Calculated properties

Cd2 Cu1 Ga1 S4 in Pmn2_1 by DFT-r2SCAN → density 4.63 g/cm³, energy above competing phases 19 meV/atom, cohesive energy 3.33 eV/atom
zinc-blende GeC in F-43m by DFT-r2SCAN → density 5.88 g/cm³, cohesive energy 5.36 eV/atom
O24 Pr1 Sb7 Ti6 in P1 by DFT-r2SCAN → density 5.50 g/cm³, energy above competing phases 54 meV/atom
O2 Sn3 Sr9 in P-3m1 by r2SCAN+rVV10 → density 4.64 g/cm³, energy above competing phases 47 meV/atom, cohesive energy 3.76 eV/atom
ScPdSi in Pnma by DFT-r2SCAN → density 6.01 g/cm³, cohesive energy 5.27 eV/atom, states at Fermi level 0.489 per eV per atom
Sb1 Te2 in P-3m1 by r2SCAN+rVV10 → density 6.56 g/cm³, energy above competing phases 64 meV/atom, cohesive energy 2.64 eV/atom, states at Fermi level 0.68 per eV per atom
Ag2 Cd1 S3 Se1 Si1 in Pmn2_1 by DFT-r2SCAN → density 4.80 g/cm³, energy above competing phases 17 meV/atom, cohesive energy 3.40 eV/atom
O1 Ti3 in P-31c by DFT-r2SCAN → density 4.91 g/cm³, energy above competing phases 6 meV/atom, cohesive energy 5.75 eV/atom, states at Fermi level 0.53 per eV per atom